formula	space group	functional	result
RhLaAsF	P4/nmm, tetragonal	DFT (r2SCAN)	elastic constant (C11) 204 GPa; elastic constant (C12) 92.5 GPa; elastic constant (C13) 85.7 GPa; elastic constant (C33) 157 GPa; elastic constant (C44) 72.1 GPa; elastic constant (C66) 86.6 GPa
CsCrP2O2Se4S	C2	r2SCAN+rVV10 shifted to the HSE06 gap	theoretical onset above band gap 0.02 eV; onset of direct absorption at 10 per μm 0.95 eV; direct absorption at 589 nm 19 per μm; efficiency of an ideal solar cell 0.5 μm thick by direct absorption 29.9 %
Na₆P₄O₁₀·4H₂O	P1̄, triclinic	DFT (r2SCAN)	bulk modulus 41 GPa
Ga₂Au₂Y	I4/mmm, tetragonal	DFT (r2SCAN)	bulk modulus 107 GPa
C₉H₁₇NO₃	P2₁, monoclinic	r2SCAN+rVV10	volume 8.1 Å³ per atom
K2CaZr(C2O4)4·8H2O	I-4	r2SCAN+rVV10	density 2.12 g/cm³
AgCu(SO4)2	R-3	r2SCAN+U	other spins edge below the valence band top 0.09 eV; other spins edge above the conduction band bottom 3.69 eV
Pd₉NiV₂	P4/mmm, tetragonal	DFT (r2SCAN)	plasma frequency 3.07 eV; rms Fermi velocity 2.11 ×10⁵ m/s; resistivity times mean free path 12.5 ×10⁻¹⁶ Ω m²; lowest plasma frequency 2.21 eV; highest plasma frequency 3.41 eV; resistivity times mean free path along best axis 10.4 ×10⁻¹⁶ Ω m²